Calculated properties

## hydroxyl-covered monoclinic HfO2(001) with a bridging OH density of 7.6 × 10¹⁴ cm⁻², F atom (bonded to Si; F-Si 1.59 Å; one of 2 alike) of intact adsorbed SiF4, adsorbed at an areal density of 0.95/nm²
r²SCAN on r²SCAN+rVV10 geometries results
Bader charge of F (ground state): -0.83 e
Bader charge of F (with the core hole, counting its charge): 0.00 e
adsorbate's gain of Bader electrons with the core hole (which overstates the charge transfer): 0.13
range of the initial-state F 1s shifts over the like atoms (highest less lowest): 0.31 eV

## (OH + H)/Si0.5Ge0.5(100) (Si–OH and Ge–H on each dimer, alternate sides of the row), F atom (in F5W; bonded to W; accepting an H bond from O; one of 5 alike) of the adsorbed product of the step O-H* + WF6 → O-WF5* + HF, adsorbed at an areal density of 0.82/nm²
r²SCAN on r²SCAN+rVV10 geometries results
remark: one random arrangement of the alloy; the product may have lower forms; less sure, as electrons probably drifted into a level that the hole pulls down
Bader charge of F (with the core hole, counting its charge): 0.01 e
adsorbate's gain of Bader electrons with the core hole (which overstates the charge transfer): 0.34

## α-cristobalite SiO2(101) slab terminated by 2.4 Me3SiO and 2.4 OH groups per nm² of surface, F atom (bonded to Ta) of intact adsorbed TaF5, adsorbed at an areal density of 0.61/nm²
r²SCAN on r²SCAN+rVV10 geometries results
remark: one of several forms of this termination
Bader charge of F (ground state): -0.62 e
Bader charge of F (with the core hole, counting its charge): 0.07 e
adsorbate's gain of Bader electrons with the core hole (which overstates the charge transfer): 0.12

## bare TiN(100), F atom (bonded to C; one of 2 alike) of intact adsorbed CF3, coverage 0.86 per nm²
r²SCAN on r²SCAN+rVV10 geometries results
Bader charge of F (ground state): -0.70 e

## rutile TiO2 (space group P42/mnm), F on O's site next to a vacancy of O, charge +3, atom: F with 3 Ti at 2.07 to 2.17 Å and 3 O at 2.59 to 2.65 Å, part of the defect
DFT-r2SCAN results
Bader charge of F (ground state): -0.78 e

## TiN(001)/m-HfO2(010)/TiN(001) stack, added F atom (bonded to 5 Ti at 2.18 to 2.37 Å; 2.3 Å into the electrode from the electrode's outer plane) at interstitial F (2.3 Å into the electrode from the electrode's outer plane) in a stack
DFT-r2SCAN results
remark: one small model of the interface; the stack has a lower, rebuilt form; includes a wider rearrangement of the stack; atoms move off their sites
Bader charge of F (ground state): -0.87 e

## partially F-terminated AlN(0001) (three F to every four top Al atoms), surface F atom (bonded to Al; 0.3 Å below the adsorbate-free surface's top heavy atom) beside intact adsorbed CO, adsorbed at an areal density of 1.00/nm²
r²SCAN on r²SCAN+rVV10 geometries results
remark: the slab has an unscreened polarization field; a bond of the surface opens
Bader charge of F (ground state): -0.86 e
Bader charge of F (with the core hole, counting its charge): -0.04 e

## Ti2AlC (space group #194), F_i, ground-state configuration, F adjacent to 3 Al and 2 Ti
DFT-r2SCAN results
Bader charge of F: -1.03 e
Bader volume of F: 11.0 Å³

## (OH + H)/Ge(100)-(2×1) (one pair per dimer, all OH on one side of the row), F atom (in ClF, which has no bond to the surface; bonded to Cl; accepting an H bond from O) of reacted ClF3 (split into ClF (with no bond to the surface) and 2 × F (on Ge)), adsorbed at an areal density of 0.78/nm²
r²SCAN on r²SCAN+rVV10 geometries results
remark: other products may be lower
Bader charge of F (ground state): -0.45 e

## clean MgO(100), F atom (in C4F5; bonded to C; F-C 1.37 Å) of reacted hexafluorobutadiene (split into C4F5 (on Mg and O) and F (on Mg)), adsorbed at an areal density of 0.71/nm²
r²SCAN on r²SCAN+rVV10 geometries results
remark: other products may be lower
Bader charge of F (ground state): -0.68 e
Bader charge of F (with the core hole, counting its charge): 0.05 e
adsorbate's gain of Bader electrons with the core hole (which overstates the charge transfer): 0.21

## niobium subnitride (space group #162), F diffusing interstitially, F adjacent to 4 Nb and 2 N at the highest saddle for diffusion parallel to the (001) plane
DFT-r2SCAN results
Bader charge of F: -0.87 e
Bader volume of F: 8.6 Å³